formula & symmetry & system & functional & ρ × λ parallel to the c axis [10⁻¹⁶ Ω m²] \\
\hline
tetragonal SrIr$_2$As$_2$ & I4/mmm & on the lattice of SrNi2As2 & r2SCAN meta-GGA & 14.55 \\
hexagonal ScRh$_3$B$_2$ & P6/mmm & on the lattice of YRh3B2 & DFT (PBEsol) & 5.865 \\
Ca2Cu3Sn & R-3m & on the lattice of Ca2Pt3Sn & DFT (PBEsol) & 11.81 \\
Y2La2O & P4/mmm & - & DFT (PBEsol) & 14.79 \\
tetragonal Pd$_4$GeSi & P4mm & - & r2SCAN meta-GGA & 39.09 \\
tetragonal AgZnGaAl$_2$ & I4mm & on the lattice of MgZnGaAl2 & r2SCAN meta-GGA & 19.90 \\
hexagonal Mg$_2$Al & P6$_3$/mmc & - & DFT (PBEsol) & 7.832 \\
trigonal Mg$_2$Pd$_3$Ga & P$\bar{3}$m1 & - & r2SCAN meta-GGA & 9.531 \\
hexagonal Cu$_2$SbTe & P$\bar{6}$m2 & - & r2SCAN meta-GGA & 7.823 \\
tetragonal CaCuSiGe$_2$ & I4mm & - & DFT (PBEsol) & 54.98 \\
hexagonal beryllium (Be) & P6$_3$/mmc & - & DFT (PBEsol) & 23.42 \\
Ru2Cu & P63/mmc & - & r2SCAN meta-GGA & 8.154 \\